When In2AlRh (Pnma, No. 62) is calculated with PET-OMat-S (machine-learned potential), the average volume per atom is 19.8 Å³/atom.

When MgHgS2 (Pmc21) is calculated with DFT-PBEsol (remark: without LO-TO splitting), the highest optical phonon frequency at Γ is 348 1/cm.